* amorphous phase of InGaZnO4 (270 K/ps quench), Zn atom (bonded to 4 O; 3.66 Å from the defect) at interstitial H (charge -1; as H on metal; nearest metals Ga at 1.8 Å, Zn at 1.8 Å, Zn at 2.0 Å, Ga at 2.7 Å and In at 3.5 Å): HSE06 on r2SCAN geometries (remark: such values missed their lab check; a learned potential made the glass; usually not the lowest form at this charge) electric quadrupole interaction constant C_Q(⁶⁷Zn) 19.0 MHz